Q: What does r2SCAN meta-GGA give for Sm3Fe2Ge7 [Cmmm]?
A: The bulk modulus B_0 is 89 GPa.

Q: What does r2SCAN+rVV10 give for Ag8CoSn3Te4S8 [#42]?
A: The bulk modulus B_0 is 55 GPa.

Task: estimate the r2SCAN meta-GGA result for KSrFe4As4 [P4/mmm].
Answer: bulk modulus B_0 46 GPa

Task: estimate the r2SCAN meta-GGA result for KRh2As2 [#139].
Answer: bulk modulus B_0 53 GPa

Q: What does r2SCAN+rVV10 give for Mg24Zn7CrTe32 [#111]?
A: The bulk modulus B_0 is 41 GPa.

Q: What does r2SCAN meta-GGA give for Er2V2O7 [#227]?
A: The bulk modulus B_0 is 219 GPa.

Q: What does r2SCAN+rVV10 give for Na6GaAs3 [#2]?
A: The bulk modulus B_0 is 27 GPa.

Q: What does r2SCAN meta-GGA give for Cu8As [#139]?
A: The bulk modulus B_0 is 150 GPa.

Task: estimate the r2SCAN+rVV10 result for CsLaMgTe3 [Cmcm].
Answer: bulk modulus B_0 19 GPa

Q: What does r2SCAN+rVV10 give for Fe2In2S5 [#13]?
A: The bulk modulus B_0 is 42 GPa.

Task: estimate the r2SCAN meta-GGA result for Tc3NiP4 [#6].
Answer: bulk modulus B_0 212 GPa

Task: estimate the GGA-PBEsol result for AuGa [Pnma].
Answer: bulk modulus B_0 107 GPa

Task: estimate the r2SCAN meta-GGA result for Cu15Al4Sn [#83].
Answer: bulk modulus B_0 147 GPa

Task: estimate the r2SCAN meta-GGA result for Ca3Al2O6 [#148].
Answer: bulk modulus B_0 113 GPa

Q: What does r2SCAN meta-GGA give for Th3Ni3As4 [#220]?
A: The bulk modulus B_0 is 128 GPa.

Q: What does r2SCAN meta-GGA give for Na2Zn2O3 [#96]?
A: The bulk modulus B_0 is 87 GPa.